Ba4NaSb3O12 in Im-3m, cubic
functional: r2SCAN with HSE06 band edges
p-type limit of EF − EV: 1.17 eV
n-type doping limit below the CBM: -0.52 eV

Tl2GeSe3 in P-1, triclinic
functional: r2SCAN+rVV10 with HSE06 band edges
p-type limit of EF − EV: -0.18 eV

cubic diamond (C)
functional: r2SCAN with HSE06 band edges
p-type limit of EF − EV: -2.45 eV
n-type doping limit below the CBM: -1.04 eV

B2CS in I-42d, tetragonal
functional: r2SCAN with HSE06 band edges
p-type limit of EF − EV: -0.32 eV
n-type doping limit below the CBM: 0.26 eV

silver cadmium aluminum telluride AgCdAlTe3 in Cm, monoclinic
functional: r2SCAN+rVV10 with HSE06 band edges
p-type limit of EF − EV: 0.02 eV
n-type doping limit below the CBM: 0.60 eV

Fr3LuP2O8 in P-3m1, trigonal
functional: r2SCAN with HSE06 band edges
remark: only lower bounds
p-type limit of EF − EV: 0.86 eV
n-type doping limit below the CBM: 1.83 eV

TlDySe2 in R-3m
functional: r2SCAN+rVV10 with HSE06 band edges
p-type limit of EF − EV: -1.09 eV
n-type doping limit below the CBM: 0.64 eV

La-Mg-Bi compound LaMg3Bi3 in R-3, rhombohedral
functional: r2SCAN+rVV10 with HSE06 band edges
p-type limit of EF − EV: 0.19 eV
n-type doping limit below the CBM: -0.06 eV

BaGe2P2 in P42mc, tetragonal
functional: r2SCAN with HSE06 band edges
p-type limit of EF − EV: -0.09 eV
n-type doping limit below the CBM: -0.06 eV

silver beryllium tin selenide Ag2BeSnSe4 in I-42m, tetragonal
functional: r2SCAN+rVV10 with HSE06 band edges
p-type limit of EF − EV: -0.19 eV
n-type doping limit below the CBM: 0.01 eV

ZrO2 in Pca21
functional: r2SCAN with HSE06 band edges
remark: only lower bounds
p-type limit of EF − EV: 1.11 eV
n-type doping limit below the CBM: 0.01 eV

chalcopyrite CdSiSb2
functional: r2SCAN+rVV10 with HSE06 band edges
p-type limit of EF − EV: -0.14 eV
n-type doping limit below the CBM: 0.28 eV